Simulation summary

When NH2NH* on NH-precovered Ru(0001), 9.8 NH nm⁻² (slab area 1.02 × 10⁻¹⁴ cm² per cell) is calculated with RPBE//rev-vdW-DF2 (remark: the same calculation in rev-vdW-DF2 missed its lab check on clean surfaces; the layer rearranges into a higher form than its reference, and a lower one may exist), the formation energy relative to NH3(g) and H2(g) is 3.00 eV and the E_ads − E_ads(clean surface), positive if weaker is 1.92 eV.